Computed values

crystal, space group, case, method, average transverse strain [%]
TiIrCoGe, I-4m2, -1% uniaxial strain along [001], r²SCAN, 0.327
GeSb2Te4, R3m, uniaxial [11-20] strain of +2%, rVV10, -0.564